Simulation summary

| Compound | Space group | System | Theory | Ionization potential [eV] |
|---|---|---|---|---|
| InSe | R3m | sheet, 1 layer | PBE+D3(BJ) | 6.00 |